Calculated properties

Compound, Symmetry, Case, Functional, Remark, Result
tetragonal BaCu2Sb2(100), #129, 4.6 Å film, r2SCAN, -, mean nearest-neighbour (NN) spacing 2.701 Å; separation of the film's two opposite outermost atomic planes 2.839 Å; shortest interatomic distance 2.541 Å
Zr6AuAg, I4/mmm, "(100) surface, 4.5 Å film", r2SCAN, -, mean nearest-neighbour (NN) spacing 2.863 Å; separation of the film's two opposite outermost atomic planes 2.853 Å; shortest interatomic distance 2.747 Å
Ti2Te, C2/m, "(001) surface, 9.4 Å film", r2SCAN, -, mean nearest-neighbour (NN) spacing 2.755 Å; separation of the film's two opposite outermost atomic planes 6.990 Å; shortest interatomic distance 2.723 Å
monoclinic In2MnZr2S6(010), #12, 16.3 Å film, HSE06, not the ground state, mean nearest-neighbour (NN) spacing 2.590 Å; separation of the film's two opposite outermost atomic planes 16.34 Å; shortest interatomic distance 2.387 Å
trigonal Pd3AgCu2(10-10), #164, 9.4 Å film, r2SCAN, -, mean nearest-neighbour (NN) spacing 2.578 Å; separation of the film's two opposite outermost atomic planes 8.511 Å; shortest interatomic distance 2.462 Å
Ti2MoAl3, -, "thin (100)-oriented layer, about 8 Å thick (on the ordered crystal's own axes), with Ga for the outermost Al", PBEsol, -, mean nearest-neighbour (NN) spacing 2.631 Å; thickness between the outermost atoms 6.143 Å; distance from a substituted site to the nearest host atom in the film 2.680 Å
cubic MgCe(110), #221, 16.0 Å film, PBEsol, -, mean nearest-neighbour (NN) spacing 3.200 Å; separation of the film's two opposite outermost atomic planes 14.31 Å; shortest interatomic distance 3.149 Å
cubic ReSeTe(001), #216, 15.3 Å film, r2SCAN, -, mean nearest-neighbour (NN) spacing 2.552 Å; separation of the film's two opposite outermost atomic planes 13.44 Å; shortest interatomic distance 2.383 Å